Calculated properties

formula & symmetry & theory & remark & net spin moment [μB per atom] & lab value \\
\hline
RbGaTe2 & C2/c & r2SCAN+rVV10 & - & 0.0 & - \\
TlMgB5O10 & P21/c & DFT (r2SCAN) & - & 0.0 & - \\
Zn$_3$HgTe$_4$ & Pmc2$_1$, No. 26 & r2SCAN+rVV10 & - & 0.0 & - \\
Ir$_{12}$Ta$_3$Ge$_2$ & C222, No. 21 & DFT (PBEsol) & - & 0.0 & - \\
K2NiAs2 & Cmcm & DFT (r2SCAN) & - & 0.0 & - \\
K$_2$MoO$_4$ (potassium molybdate(VI)) & C2/m, No. 12 & DFT (r2SCAN) & - & 0.0 & - \\
BaSrTi2O6 & P4/mmm & hybrid DFT (HSE06) & - & 0.0 & - \\
MnKS$_2$ & P-1, No. 2 & r2SCANh & - & 0.0 & - \\
Sr2La2As3 & R-3m & r2SCAN+rVV10 & the magnetic order is undecided & 0.1 & - \\
CaB$_6$O$_{10}$ (calcium hexaborate) & P2$_1$3, No. 198 & DFT (r2SCAN) & - & 0.0 & - \\
Cu$_2$LiKSi$_4$O$_{12}$ & C2/m, No. 12 & r2SCAN+U & - & 0.0 & - \\
CdGe$_{52}$Te & F-43m, No. 216 & r2SCANh & - & 0.0 & - \\
CuPt$_5$As & P4/mmm, No. 123 & r2SCAN+rVV10 & - & 0.0 & - \\
CaAl4O7 & Cmcm & DFT (r2SCAN) & - & 0.0 & - \\
RhRu & P-3m1, No. 164 & DFT (r2SCAN) & - & 0.0 & - \\
PtIr$_2$K$_2$Ge$_3$ & Cmcm, No. 63 & DFT (r2SCAN) & - & 0.0 & - \\
AlWO4 & C2/m & r2SCAN+U & - & 0.0 & - \\
MgMo2O7 & P21/c & hybrid DFT (HSE06) & - & 0.0 & - \\
Ta$_2$Pa & I4/mmm, No. 139 & DFT (r2SCAN) & - & 0.0 & - \\
AuSc$_{15}$O$_{40}$Se$_8$ & P1, No. 1 & DFT (r2SCAN) & - & 0.0 & - \\
full-Heusler GaTiCo$_2$ & - & DFT (r2SCAN) & - & 0.0 & saturation moment per atom 0.188 μB (L2_1) \\
HgCuPd$_6$RhRuSc$_{10}$ & P4/nmm, No. 129 & DFT (r2SCAN) & - & 0.0 & - \\
ReB$_6$O$_{12}$ & P-1, No. 2 & DFT (r2SCAN) & the magnetic order is undecided & 0.1 & - \\
LiGe3P3 & P4/m & r2SCAN+rVV10 & - & 0.0 & - \\
Ga$_2$Mg$_2$O$_3$ & R-3m, No. 166 & DFT (r2SCAN) & - & 0.0 & - \\
VSb$_4$S$_8$ & I-4m2, No. 119 & DFT (r2SCAN) & the magnetic order is undecided & 0.1 & - \\
AlTiRh$_2$ & I4/mmm, No. 139 & DFT (r2SCAN) & - & 0.0 & - \\
6H-RbMgCl3 & P63/mmc & r2SCAN+rVV10 & - & 0.0 & - \\
Ta$_3$C$_2$S$_2$ & P3m1, No. 156 & DFT (r2SCAN) & - & 0.0 & - \\
In$_2$Ni$_{12}$TaTe$_2$ & I4mm, No. 107 & DFT (r2SCAN) & - & 0.0 & - \\
Hf3SiB4 & Pmmm & DFT (r2SCAN) & - & 0.0 & - \\
ScPb$_5$KO$_{12}$ & C2/m, No. 12 & DFT (r2SCAN) & - & 0.0 & - \\